[r2SCAN] CoNiAl2 (Pmma, #51), on the lattice of RhNiAl2: mean distance to the nearest neighbour = 2.520 Å, mean distance from the Co site to its 14 nearest neighbours = 2.695 Å
[r2SCAN] UPO (P4/nmm): largest spin moment on one atom = 1.998 μB
[PBEsol] In4SeS (R-3m), at 4 GPa: density of states within about 0.4 eV of the Fermi level = 0.369 states/eV per atom
[MACE-MPA-0 (machine-learned potential)] Y4V3GaO12 (P-1, #2): lowest optical phonon at the zone centre (negative if imaginary) = 87.22 cm⁻¹
[r2SCAN] YAgAl (C2/m, #12): bulk modulus = 81 GPa
[MACE-MPA-0 (machine-learned potential)] Hg2Cd3S3Se2 (Imm2, #44): shear modulus (Hill average) = 14.00 GPa, Young's modulus (Hill average) = 38.04 GPa, Poisson's ratio (Hill average) = 0.358, longitudinal speed of sound in a polycrystal = 3.292 km/s, transverse speed of sound in a polycrystal = 1.547 km/s, elastic Debye temperature = 170.4 K
[PBEsol] PtNi2CuTi4 (P4mm, #99): volume = 14 Å³/atom
[r2SCAN] Y4Pt4Ga (C2/m, #12): volume = 22 Å³/atom
[rVV10] ZrNbSe3Te (Pm, #6), +3% biaxial strain in the (001) plane: density of states within about 0.4 eV of the Fermi level = 0.616 states/eV per atom, energy relative to the unstrained cell = 16.35 meV/atom, mean in-plane stress, positive in tension = 3.185 GPa
[HSE06+D3] WSe2 (P-6m2, #187), at 4 GPa: lattice constant a = 3.223 Å, lattice constant c = 6.790 Å, density = 9.289 g/cm³, mean distance to the nearest neighbour = 2.501 Å, shortest distance from Se to its first shell of neighbours = 2.501 Å, longest distance from Se to its first shell of neighbours = 2.501 Å; vs measured: WSe2 (hexagonal, P63/mmc) at ambient pressure: density = 9 g/cm³
[r2SCAN] Nb2WMo4 (Fmm2), +2.4% uniaxial strain along [010]: longest distance from W to its first shell of neighbours = 3.257 Å, mean transverse strain = -0.780 %
[MACE-MPA-0 (machine-learned potential)] CdLa2MnO6 (R3, #146), R3 order with 57% unlike pairs: transverse speed of sound in a polycrystal = 2.435 km/s, elastic Debye temperature = 339.9 K